Calculated properties

CaFeO₂Cl [C2/m, no. 12], (100) surface plane, 18.7 Å slab by r2SCAN (remark: not the ground state) -> E_surf 0.7 J m-2
Zr₂PdAl [P4/mmm, no. 123], (110) surface plane, 8.5 Å slab by PBEsol -> E_surf 1.8 J m-2
La3Ag2Ga4 [C2/m], (010) surface, 9.2 Å film by r2SCAN -> E_surf 1.2 J m-2
Mg3Ga [R-3m], (10-11) surface, 10.4 Å film by PET-OMAD-S (machine-learned potential) (remark: doubtful: the cells may differ in a second way, such as a distortion that only some of them made, so their differences needn't come from the stated change) -> E_surf 0.6 J m-2
Ti₃Al₇ [C2/m, no. 12], (110) surface plane, 11.2 Å slab by SCAN+rVV10 (remark: doubtful: it includes the strain energy of another functional's geometry) -> E_surf 2.0 J m-2
VW₃ [Fm3̄m, no. 225], (110) surface plane, 4.4 Å slab by r2SCAN -> E_surf 3.4 J m-2
Nb₂GaC [R3̄m, no. 166], (112̄0) surface plane, 6.2 Å slab by PBEsol -> E_surf 2.6 J m-2
PtAl3 [Pnma], (100) surface, 6.8 Å film by mBEEF (remark: doubtful: it includes the strain energy of another functional's geometry) -> E_surf 1.4 J m-2
MgTiAuAg [F4̄3m, no. 216], (110) surface plane, 11.4 Å slab by EAM (force field) -> E_surf 0.9 J m-2
alpha-VIr [Cmmm], (100) surface, 8.6 Å film by r2SCAN -> E_surf 3.5 J m-2
BaPtZn [P6₃/mmc, no. 194], (112̄0) surface plane, 4.4 Å slab by r²SCAN+SOC (remark: doubtful: it includes the strain energy of another functional's geometry) -> E_surf 0.7 J m-2
SrPt2ZnGe [I-4m2], (100) surface, 8.7 Å film by HSE06 (remark: doubtful: it includes the strain energy of another functional's geometry) -> E_surf 1.0 J m-2
BaAlGeF [P4/nmm, no. 129], (101) surface plane, 7.7 Å slab by PBEsol -> E_surf 0.7 J m-2
Fr5AuBr4 [I4/mmm], (100) surface, 10.3 Å film by HISS (remark: doubtful: it includes the strain energy of another functional's geometry) -> E_surf 0.2 J m-2
Ba₃IrO₇ [P4/mbm, no. 127], (100) surface plane, 7.8 Å slab by PBEsol -> E_surf 0.3 J m-2
RhAsP [P2₁/c, no. 14], (001) surface plane, 11.0 Å slab by PET-OMAD-S (machine-learned potential) -> E_surf 1.2 J m-2